| Crystal | Symmetry | System | Functional | Computed bandgap energy [eV] | experiment |
|---|---|---|---|---|---|
| MgTiRhIn | F-43m | on the lattice of MgTiRhAl | evGW0@r2SCAN | 1.1 | - |
| Co3TlAl2 | P4/mmm | - | HSE06 | 0.0 | - |
| RbPtO6Cl | P312 | +1% uniaxial strain along [0001], other dimensions held | optB88-vdW | 0.9 | - |
| tetragonal HfZrTi2As2 | I4mm, #107 | at 10 gigapascals | HSE06 | 0.0 | - |
| rhombohedral ScGeSe3 | R-3, #148 | - | evGW@r2SCAN | 2.7 | - |
| tetragonal HfGaAl | P4/nmm, #129 | - | vdW-DF-cx | 0.0 | - |
| tetragonal Ca2AuSn | P4/mmm, #123 | - | OFR2 | 0.0 | - |
| rhombohedral KAgCl2 | R-3m, #166 | cell parameters taken from KAuCl2 | PBEsol | 3.7 | - |
| Au3Cu | P63/mmc | - | AM05 | 0.0 | Au3Cu (ordered L1_2, Pm-3m): band gap = 0 eV (metallic, no gap) |
| tetragonal BaIr2P2 | I4/mmm, #139 | cell parameters taken from BaIr2As2 | PBEsol | 0.0 | - |
| antiperovskite Sc3BPb | - | - | AM05 | 0.0 | - |
| orthorhombic Sr2Zn2Al | Immm, #71 | - | PBEsol | 0.0 | - |